First-principles data

a-HfO2 slab with 6.7 surface OH per nm², reaction O-H* + HfCl4 → O-HfCl3* + HCl at a full inhibitor layer of benzoic acid (bound by PhCOOH + OH* → C7H5O2* + H2O; 5.0 per nm²), 1.19 nm² cell, gas at 10 Pa / transition-state theory on HSE06-D3(BJ)//r²SCAN+rVV10 (remark: not checked against measurements; from a constrained structure, not a true saddle; one patch of a glass that a learned potential made; with estimated vibrations) / log10 of the rate constant from the adsorbed state in s⁻¹ at 250 °C: -27.3